Calculated properties

We ran PBEsol on the AlGaInN₃(010) surface in Cm (9.7 Å thick film) and found that its computed VBM–CBM gap is 1.19 eV.

We ran r2SCAN on a neutral Cl vacancy (site 1 of 2) in K5Cl4I in C2/m (30-atom cell) and found that its largest single-site spin moment (m_max) is 0.010 μ_B.

We ran SevenNet-0 (machine-learned potential) on the V_Sn (q = 0) defect in potassium stannate in Pnma (24 atoms per supercell, pure elements as reference) and found that its energy of formation is 7.83 eV.

We ran PBE on the body-centered cubic molybdenum(110) surface (8.9 Å thick film) and found that its mean nearest-neighbour (NN) spacing is 2.659 angstrom, its film thickness (nucleus to nucleus) is 6.530 angstrom and its minimum atomic pair distance r_min is 2.659 angstrom.